Simulation summary

| formula | space group | system | method | energy of a vacancy of Pb with the RPA's correction [eV] |
|---|---|---|---|---|
| rhombohedral PbSrS2 | R-3m | neutral lead vacancy (V_Pb) | r2SCAN+rVV10 with the RPA's correction | 3.73 |